- unimolecular gas-phase decomposition of GeCl3(O2CH) to GeCl3 + O2CH: B2GP-PLYP-D3(BJ)//ωB97X-D3(BJ) (remark: not checked against measurements) bond dissociation energy (BDE) at 0 K 4.00 eV
- BO adsorbed on Al/Sc-terminated Al3Sc(111): RPBE//rev-vdW-DF2 (remark: the same calculation in rev-vdW-DF2 missed its lab check) ΔE_form with BH3, H2O and H2 gases as the energy reference -1.17 eV